* the reaction cyclo[C(C(CH)(CH3))CHCHC(CH2)CHCH]* → cyclo[C(C(C)(CH3))CHCHC(CH2)CHCH]* + H* on Ru(10-11): harmonic transition-state theory on optB88-vdW//rev-vdW-DF2 (remark: the same calculation in rev-vdW-DF2 missed its lab check on barriers) log10(kf/s⁻¹) at 200 °C 8.7, log10(kf/s⁻¹) at 300 °C 9.4, log10(kf/s⁻¹) at 400 °C 10.0, log10 of the site-normalized backward rate constant in s⁻¹ at unit coverages, 300 °C 6.7
* *Al(CH3)Cl2 → *Al(CH3)Cl + *Cl on the Al/Ni-terminated NiAl(110) facet: harmonic transition-state theory on r2SCAN+rVV10//rev-vdW-DF2 (remark: the same calculation in rev-vdW-DF2 missed its lab check on barriers) log10(kf/s⁻¹) at 200 °C 9.3, log10(kf/s⁻¹) at 300 °C 10.0, log10(kf/s⁻¹) at 400 °C 10.4, log10 of the site-normalized backward rate constant in s⁻¹ at unit coverages, 300 °C 10.8, log10 of the reactive sticking coefficient at 300 °C 0.0
* the reaction BH2N(C(CH3)(NCH3))(CH3)* → BHN(C(CH3)(NCH3))(CH3)* + H* on Ni(111): harmonic transition-state theory on rev-vdW-DF2 (remark: this method missed its lab check on barriers) log10(kf/s⁻¹) at 200 °C 12.2, log10(kf/s⁻¹) at 300 °C 12.5, log10(kf/s⁻¹) at 400 °C 12.7, log10 of the site-normalized backward rate constant in s⁻¹ at unit coverages, 300 °C 10.2, log10 of the reactive sticking coefficient at 300 °C 0.0
* RhCl(CO)2* → Rh(CO)2* + Cl* on Rh(111) precovered with 3.0 Cl/nm², surface cell area 1.01 nm²: harmonic transition-state theory on r2SCAN+rVV10//rev-vdW-DF2 (remark: the same calculation in rev-vdW-DF2 missed its lab check on clean surfaces' barriers; the slab's lower magnetic state isn't used; may be too fast, as any rise to the separated fragments isn't counted) log10(kf/s⁻¹) at 200 °C 7.5, log10(kf/s⁻¹) at 300 °C 8.4, log10(kf/s⁻¹) at 400 °C 9.0, log10 γ (reaction probability per gas-phase collision with the surface, no blocking by the layer, 300 °C) 0.0
* dissociation of adsorbed CNH into adsorbed CN and an adsorbed H atom on Al-terminated γ-TiAl(110): harmonic transition-state theory on r2SCAN+rVV10//rev-vdW-DF2 (remark: the same calculation in rev-vdW-DF2 missed its lab check on barriers; the slab's lower magnetic state isn't used) log10(kf/s⁻¹) at 200 °C 4.2, log10(kf/s⁻¹) at 300 °C 5.7, log10(kf/s⁻¹) at 400 °C 6.9, log10 of the site-normalized backward rate constant in s⁻¹ at unit coverages, 300 °C 1.4
* the reaction MoO(H2O)(NH)* → MoO(NH)* + H2O* on Mo/N-terminated β-Mo2N(001): harmonic transition-state theory on rev-vdW-DF2 (remark: this method missed its lab check on barriers) log10(kf/s⁻¹) at 200 °C 7.1, log10(kf/s⁻¹) at 300 °C 8.2, log10(kf/s⁻¹) at 400 °C 9.0, log10 of the site-normalized backward rate constant in s⁻¹ at unit coverages, 300 °C 7.4
* conversion of adsorbed Ir(CH2CHCH2)2 and adsorbed hydrogen into adsorbed Ir(CH2CHCH2) and adsorbed CH3CHCH2 on Ir(211): harmonic transition-state theory on rev-vdW-DF2 (remark: this method missed its lab check on barriers) log10 k_fwd (s⁻¹ per site, unit coverages) at 200 °C 0.4, log10 k_fwd (s⁻¹ per site, unit coverages) at 300 °C 2.6, log10 k_fwd (s⁻¹ per site, unit coverages) at 400 °C 4.1, log10 of the site-normalized backward rate constant in s⁻¹ at unit coverages, 300 °C 4.0
* WOCl* → WO* + Cl* on W(110): harmonic transition-state theory on optB88-vdW//rev-vdW-DF2 (remark: the same calculation in rev-vdW-DF2 missed its lab check on barriers) log10(kf/s⁻¹) at 200 °C 4.9, log10(kf/s⁻¹) at 300 °C 6.3, log10(kf/s⁻¹) at 400 °C 7.3, log10 of the site-normalized backward rate constant in s⁻¹ at unit coverages, 300 °C 11.8